DFT results

Crystal, Symmetry, Functional, Remark, Density of states within about 0.4 eV of the Fermi energy [states/eV per atom]
Au3W, #225, TPSS, doubtful, 0.864